compound & space group & case & theory & result \\
\hline
tetragonal BaZnIn3(100) slab & I4mm, #107 & 9.4 Å thick film & HSE06 & workfunction 3.56 eV \\
HfPt2S2Se4 & C2/m & sheet, 1 layer & rVV10 & formation energy from the elements -0.62 eV per atom \\
V3W & Cmcm & (001) surface, 6.4 Å film & r²SCAN & γ_surf 2.94 J/m² \\
orthorhombic Cs2RbI3(100) slab & Immm, #71 & 10.6 Å thick film & HSE12s & EA 1.53 eV \\
AgCu6 & I4/mmm & Zn substituting for Ag, 1 in 5 & HSE06 & DOS within ~0.4 eV of EF 0.234 states/eV per atom \\
orthorhombic YFe6Ga6 & Immm, #71 & neutral Fe_Ga (site 2 of 3), 26-atom host supercell, chemical potentials taken from the elemental phases & GGA-PBEsol & defect formation enthalpy ΔHf 1.10 eV \\
orthorhombic Nb3V5 & Cmmm, #65 & - & PET-OMat-S (machine-learned potential) & formation energy from the elements 0.04 eV per atom \\
rhombohedral Al8C3N4 & R-3m, #166 & Be_Al (next to 3 C), sublattice concentration 1/24 & r²SCAN & ΔE_sub 1.11 eV \\